DFT results

Formula & Symmetry & Method & v$_{L}$ (polycrystal) [km s⁻¹] & Aggregate shear-wave velocity V$_{S}$ [km s⁻¹] & Debye temperature from elastic wave velocities [K] \\
\hline
orthorhombic CsRb$_{4}$I$_{4}$Cl & Immm & DFT (PBEsol) & 2.263 & 1.235 & 113.7 \\